Simulation summary

Task: estimate the r²SCAN result for the Ag_Cu-O_i pair in copper (space group No. 225) (supercell, N_sites = 108) (remark: not checked against measurements).
Answer: maximum binding energy among the configurations examined (attraction positive) 0.132 eV

Task: estimate the r²SCAN result for an In atom (bonded to 5 O and 1 H; to 5 O without the defect; 2.09 Å from the defect) at an O vacancy holding one H (charge +1; as H on metal; the missing O was bonded to 4 In; nearest metals In at 2.1 Å, In at 2.2 Å, In at 2.3 Å, In at 3.0 Å and Ga at 3.3 Å) in amorphous In-Ga-O with In:Ga = 3:1 (remark: such values missed their lab check, which had only other elements; a learned potential made the glass).
Answer: ¹¹⁵In nuclear quadrupole coupling constant (C_Q) 100 MHz and asymmetry parameter η of the electric field gradient tensor 0.55